{"formula": "B7NP6", "sg": "I-4m2", "case": "+1.5% biaxial strain in the (001) plane", "xc": "r²SCAN", "strain perpendicular to the (001) plane [%]": -0.645}